Calculated properties

| Formula | Case | Functional | Remark | BE(Ir 4f7/2) relative to the Fermi edge with single-line experimental calibration [eV] | ΔBE(Ir 4f7/2) vs. the substrate peak [eV] |
|---|---|---|---|---|---|
| adsorbate-free Ir(111) | surface Ir atom (bonded to H and 9 Ir, and to C of the adsorbate; 0.1 Å above the adsorbate-free surface's top heavy atom) beside intact adsorbed (1,3-cyclohexadiene)(methylcyclopentadienyl)iridium, coverage 0.98 × 10¹⁴ cm⁻² | RPBE ΔSCF on r2SCAN+rVV10 geometries | its lab check passed, but had no case like this; partly dissociated, with a bond stretched by over 18% | 60.58 | -0.23 |